DFT results

1. elemental silicon-I, substitutional Sc impurity (Sc_Si), total magnetic moment 0 μB for q = +1 and 1 μB for q = 0, metastable configuration at q = +1: DD-r²SCAN + one-dimensional multiphonon theory with HSE06 coupling (remark: one charge would lose its carrier to a band; the carrier changes its orbital on the way; such values missed their lab check badly, and real capture can be far faster) σp (direct multiphonon, 300 K, q = 0) 1.9e-16 cm²
2. gaseous Si(OH)4, name: tetrahydroxysilane: binary-encounter-Bethe (BEB) theory on Hartree-Fock orbitals with an ωB97M-V threshold (remark: not checked against measurements; its ionization threshold is unsure) Maxwell-averaged electron ionisation rate coefficient ⟨σv⟩ at Te = 2 eV 6.6e-17 m³/s, Maxwell-averaged electron ionisation rate coefficient ⟨σv⟩ at Te = 3 eV 7.8e-16 m³/s, Maxwell-averaged electron ionisation rate coefficient ⟨σv⟩ at Te = 5 eV 7e-15 m³/s, Maxwell-averaged electron ionisation rate coefficient ⟨σv⟩ at Te = 10 eV 4.7e-14 m³/s
3. gas-phase reaction cyclo[CH(SiI3)CHCHCHCH] → cyclo[C(SiI2)CHCHCHCH] + HI: ωB97M(2)//PBE0-D3(BJ) (remark: the same calculation in ωB97M-V missed its lab check on main-group barriers) single-step activation enthalpy at 298 K 277.3 kJ/mol
4. titanium trialuminide in I4/mmm, tetragonal, H interstitial defect (Hᵢ), in equilibrium with H₂ at 1 bar, compound phases excluded: r²SCAN+rVV10 on rescaled r²SCAN geometries (remark: not checked against measurements) log10 of the equilibrium concentration of dissolved H in atoms per host atom at 100 °C -4.9, log10 of the equilibrium concentration of dissolved H in atoms per host atom at 400 °C -4.3, log10 of the equilibrium concentration of dissolved H in atoms per host atom at 800 °C -3.9
5. monolayer WS2, etch step Cl2(g) → Cl (held as an anion, near the surface but with no covalent bond to it) + Cl (on 1 S) (Cl2 breaking its Cl-Cl bond), A = 1.39 nm² per surface cell: HSE06-D3(BJ)//r²SCAN+rVV10 (remark: not checked against measurements) adsorption energy of the reactant in the initial state, negative when bound -0.31 eV, reaction energy referenced to the separated reactants 1.18 eV
6. low-cristobalite SiO₂(101) (single-silanol coverage: 4.9 nm⁻²), band of the symmetric C-H stretch of CH3 bonded to C (one mode per cell) at the reacting site after the step O-H* + Si(nPr)(OMe)3 → O-Si(nPr)(OMe)2* + MeOH, A_cell = 1.6 nm²: rev-vdW-DF2 (remark: the product may have lower forms) average length of the stretching bonds 1.103 Å
7. CsCl-type RuAl Σ5(210)[001] STGB decorated with F interstitials, solute coverage of 2.51 nm⁻²: LAK + Landauer transport (remark: the same calculation in r2SCAN missed its lab check on pure metals' clean boundaries; the solute changed the boundary's structure; may not be converged) solute contribution to the specific grain boundary resistance 0.23 fΩ m², RA 2.18 fΩ m², electron reflection coefficient R (mean) 74.4 %, Landauer conductance per unit area 0.3409 ×10¹⁵ S/m²
8. hydrogenated amorphous silicon carbonitride (a-SiCN:H, 39 at.% H, Si₃₆N₂₂C₂₈H₅₄ cell), reaction Si-CH3 + H2 → Si-H + CH4 of one molecule with one Si-CH3 bond, for one 1.87 Å Si–C bond selected for low transition-state energy, attacked Si coordinated by 2 N and 2 C, leaving C by 3 H and 1 Si, at 109°, 110° and 114° to the breaking bond: PBE0-D3(BJ) on r²SCAN+rVV10 geometries (remark: barely checked against measurements; the glass is a bond-switching model; other bonds change too; probably about 0.2 eV too low, to judge by coupled cluster on molecules) saddle-point energy (isolated molecule + pristine glass taken as zero) 2.56 eV, ETS − E(lowest state of the molecule beside the bond) 2.68 eV
9. (001) face of bare monoclinic HfO₂, ordered monolayer of the carboxylic acid C9H18O2 (R-COOH → RCOO* + H*, R = octyl, H* on a surface anion), 3.79 × 10¹⁴ molecules/cm², 1 per cell: BEEF-vdW on rev-vdW-DF2 geometries (remark: this kind of calculation missed its lab check; such changes were mostly too negative; includes a rearrangement of the surface) change in work function after coating, taken as the vacuum-level step with band bending neglected -1.87 eV
10. thermal ALD of Mo on the Mo(110) surface from alternating pulses of MoO₂I₂ and 1,3-cyclohexadiene (CHD), doses: 10 Pa for 2 s then 100 Pa for 10 s, with 5 s purges, chd: 1,3-cyclohexadiene: a mean-field microkinetic model on optB88-vdW//rev-vdW-DF2 (worse than guessing on published processes) (remark: this model missed its lab check; saturation is unsure, as dense layers rebuild the surface; no growth of Mo, with solid MoO2 favoured; that may be false, as this functional puts deposition too far uphill) net Mo GPC at 100 °C 0.00 atoms/nm², net Mo GPC at 300 °C 0.00 atoms/nm², net Mo GPC at 400 °C 0.00 atoms/nm²
11. Sr₄Bi₃ in I4̄3d, cubic, r2SCAN lattice parameters and atomic positions: PBEsol + Boltzmann transport with a constant mean free path (remark: not checked against measurements; without dispersion, so weakly bound layers or chains may lie too far apart) three-axis-averaged transverse orbital Δρ/ρ(0) at Bℓ = 100 T nm (ℓ the mean free path) 0.77 %, three-axis-averaged transverse orbital Δρ/ρ(0) at Bℓ = 1000 T nm (ℓ the mean free path) 13 %, longitudinal orbital magnetoresistance Δρ/ρ at Bℓ = 100 T nm, averaged over three axes 0.72 %, longitudinal orbital magnetoresistance Δρ/ρ at Bℓ = 1000 T nm, averaged over three axes 7.7 %
12. a-InGaZnO₄ at a low density of 5.53 g/cm³, O atom (bonded to 1 Ga and 2 Zn; 3.11 Å from the defect) at an O vacancy holding one H (charge +1; as H on metal; the missing O was bonded to 1 In and 2 Zn; nearest metals Zn at 1.5 Å, Zn at 1.6 Å, In at 2.5 Å, Ga at 2.9 Å and Zn at 3.4 Å): HSE06 on r²SCAN geometries (remark: such values missed their lab check; a learned potential made the glass) ¹⁷O NMR quadrupolar coupling parameter C_Q 4.69 MHz
13. amorphous In-Ga-Zn oxide (In:Ga:Zn = 3:1:2), In atom (bonded to 5 O; to 6 O without the defect; 2.25 Å from the defect) at an O vacancy (charge 0; the missing O was bonded to 4 In; nearest metals In at 1.7 Å, In at 2.1 Å, In at 2.2 Å, In at 2.4 Å and Ga at 3.4 Å): LAK on r²SCAN geometries (remark: such values missed their lab check, which had only other elements; a learned potential made the glass; includes a lasting rearrangement of the glass) ¹¹⁵In nuclear quadrupole coupling constant (C_Q) -255 MHz
14. non-crystalline In–Ga–Zn oxide with [In]:[Ga]:[Zn] = 3:1:1, O atom (bonded to 2 In and 2 Zn; 3.94 Å from the defect) at interstitial H (charge -1; as H on metal; nearest metals Zn at 1.7 Å, In at 1.9 Å, Zn at 2.5 Å, Ga at 3.0 Å and In at 3.1 Å): HSE06 on r²SCAN geometries (remark: such values missed their lab check; a learned potential made the glass; usually not the lowest form at this charge) ¹⁷O NMR quadrupolar coupling parameter C_Q -2.45 MHz
15. polar orthorhombic (Pca21) Hf₀.₂₅Zr₀.₇₅O₂ with Ge on 3.12% of the cation sites, 0 GPa, Zr₂₄Hf₇GeO₆₄ quasirandom supercell, single configuration, single domain, 1-axis on the long axis, 3-axis on the polarization vector as defined from cubic fluorite: r²SCAN+rVV10 clamped-ion contribution to the piezoelectric constant e33 0.63 C/m2, e33 − e33^(0), with e33^(0) the clamped-ion term -2.31 C/m2, elastic constant C33 without internal-strain relaxation 435 GPa
16. anatase (titanium(IV) oxide), H–Y defect pair (Hᵢ–Y_Ti), defect charge of 0: r²SCAN (remark: such values missed their lab check, which had only other elements) initial-state Ti 2p BE shift vs. the perfect crystal (avg. of 2 atoms, 2.5 Å from defect center) -0.24 eV
17. the reaction Rh(cyclo[CCHCHCHCH])(CO)2* → Rh(CO)2* + cyclo[CCHCHCHCH]* on Si-terminated MnP-type RhSi(011) (axes b < a < c): rev-vdW-DF2 (remark: this method puts whole depositions too far uphill) ΔE of reaction with adsorbates at infinite separation -0.25 eV
18. splitting of chemisorbed CH₃CHCH into adsorbed CH₂CHCH and a hydrogen adatom on Al-terminated θ-CuAl₂(001): RPBE//rev-vdW-DF2 (remark: not checked against measurements) ΔE of reaction with adsorbates at infinite separation 0.59 eV
19. Cu(100) slab, initially bare, with Cl surface coverage of 3.9 atoms per square nanometre, reaction HCl(g) → Cl(surface) + 1/2 H2(g), A = 1.01 nm² per surface cell: rev-vdW-DF2//r²SCAN+rVV10 (remark: r2SCAN+rVV10 missed its lab check) mean ΔE_rxn from zero up to this coverage -1.24 eV
20. overlayer of Br atoms on the mixed Si/Ti termination of C54-type TiSi₂(131) (axes chosen so that a < b < c), lateral cell area: 1.11 nm²: rev-vdW-DF2 (remark: not checked against measurements; the surface itself rearranges) mean formation energy per adsorbate at 10.9 per nm², against Br₂(g) -1.37 eV
21. Y–Ir pair (neutral atoms, isolated), energies in the center-of-mass system, collision at zero impact parameter, lowest state found: scalar-relativistic CCSD(T) (remark: not checked against measurements; lacks spin-orbit coupling, which matters here) internuclear separation at closest approach for E = 1 eV 1.698 Å, internuclear separation at closest approach for E = 3 eV 1.655 Å, internuclear separation at closest approach for E = 10 eV 1.549 Å, internuclear separation at closest approach for E = 30 eV 1.390 Å, internuclear separation at closest approach for E = 100 eV 1.166 Å
22. gas-phase reaction SO2Cl2 → SOCl2 + O: a collision-limit estimate on PBE0-D3(BJ) (remark: not checked against measurements) log10 of an upper bound on the high-pressure rate constant in s⁻¹ at 200 °C -24.9, log10 of an upper bound on the high-pressure rate constant in s⁻¹ at 300 °C -17.4, log10 of an upper bound on the high-pressure rate constant in s⁻¹ at 400 °C -12.1
23. bare CoSi2(111), ending in a Si-Co-Si trilayer, surface Co atom (bonded to 7 Si, and to Mg of the adsorbate; 0.6 Å below the adsorbate-free surface's top heavy atom) beside intact adsorbed MgCp2, coverage 0.91 per nm²: PBEsol ΔSCF on r²SCAN+rVV10 geometries (remark: its lab check passed, but had no case like this; partly dissociated, with a bond stretched by over 18%; its calibration, in a metal, may not carry over) Co 2p3/2 core-level binding energy relative to EF (calibrated against one experimental peak) 778.57 eV
24. gaseous AlMe(NMe2)2⁻, doublet, anion of: bis(dimethylamido)(methyl)aluminium: ωB97X-D3(BJ) (remark: the ion is at best metastable) minimum Hirshfeld spin population on a single dimethylamido ligand 0.09, highest Hirshfeld spin population ρ_spin on a single NMe₂ ligand 0.11
25. amorphous ternary oxide containing indium and gallium in a mole ratio of 2 to 1, O atom (bonded to 1 In and 2 Ga at 1.89 to 2.15 Å), undefected host, quenched structure no. 2: r²SCAN with semicore states (remark: such values missed their lab check; a learned potential made the glass) ¹⁷O NMR quadrupolar coupling parameter C_Q 4.34 MHz
26. bare Ru(0001) as against amorphous HfO₂ with 6.7 × 10¹⁴ OH/cm², initial uptake of HfI4 after the inhibitor trimethoxy(propyl)silane (100 Pa; a layer with a one-molecule gap in each cell wherever it stays), precursor gas at 10 Pa: transition-state theory on r²SCAN+rVV10 (no better than guessing on published processes) (remark: this method missed its lab check on sticking probabilities; first steps on ideal surfaces, not a film's selectivity; one patch of a glass that a learned potential made; the limits are for a further step that takes 1 s or no time; this approach missed its lab check on selectivity; uptake on Ru(0001) may be too high) log10 uptake-rate ratio, Ru(0001) over HfO₂, at 150 °C (lower bound) 0.0, upper limit of the common logarithm of the uptake rate on Ru(0001) divided by that on HfO₂, 150 °C 3.1
27. rutile TiO2, (101) film strained 50% of the way to the lattice of IrO2, space group P21/c, the ideal rutile cell's axes: GGA-PBEsol (remark: the same calculation in r2SCAN+rVV10 missed its lab check; r2SCAN+rVV10 missed a lab check of how strain shifts anatase's soft mode; undoped rutile TiO2 comes out much too soft) wavenumber of the soft transverse optical phonon polarised along a 72 cm^-1, frequency of the soft mode polarized along b 106 cm^-1, wavenumber of the soft transverse optical phonon polarised along c 72 cm^-1, fraction of the a-axis ionic permittivity due to the soft mode 0.18, soft-mode dielectric strength normalised to the sum over all polar phonons (E ∥ b) 0.97, ratio of the soft-mode dielectric strength to the ionic permittivity along c 0.92
28. amorphous ternary oxide containing indium and zinc in a mole ratio of 1 to 5, O atom (bonded to 1 In and 3 Zn; to 4 Zn without the defect; 3.01 Å from the defect) at interstitial H (charge -1; as H on metal; nearest metals Zn at 1.6 Å, Zn at 1.7 Å, Zn at 2.4 Å, Zn at 2.6 Å and Zn at 3.1 Å): LAK on r²SCAN geometries (remark: such values missed their lab check; a learned potential made the glass; usually not the lowest form at this charge) ¹⁷O NMR quadrupolar coupling parameter C_Q -1.15 MHz
29. CH3N adsorbed on Al/Ir-terminated IrAl(110): rev-vdW-DF2 Bader charge on the adsorbate (net) -0.91 e, ΔΦ upon adsorption (1 adsorbate per 1.02 nm²) -0.38 eV, maximum harmonic vibrational wavenumber of the adsorbate 2976 cm^-1
30. wurtzite ZnO in P63mc, P on O's site, neutral, 1 unpaired electron, 1e20 defects/cm³: HSE06 (partly with r²SCAN force constants) + T-matrix and Boltzmann transport (remark: the same calculation in r2SCAN missed its lab check; leaves out scattering by the defect's spin or reorientation; the change in the bonds probably reaches beyond the atoms calculated; the longest shear waves are probably too slow) average phonon-defect scattering rate at 0.5 THz due to the mass difference only 0.00056 ns⁻¹, average phonon-defect scattering rate at 1 THz due to the mass difference only 0.0081 ns⁻¹
31. TiO₂:Y,H (rutile, 1 Y_Ti + 1 H_i in 16 f.u.), lowest-energy configuration found, relaxed to zero stress, space group P1, parent rutile axes with a ≤ b: PBEsol on r²SCAN+rVV10 geometries (remark: this method missed its lab check; the rutile cell can't hold a distortion that may lower it) ε∞ along a 6.85, b-axis optical permittivity 6.87, ε^∞_cc 8.06
32. 1T-SnS₂ monolayer, free-standing, with adjacent upper-face and lower-face S vacancies at minimum separation and one Cu atom, saddle-point geometry for through-sheet diffusion: r²SCAN+rVV10 ΔE_def(sheet) 1.05 eV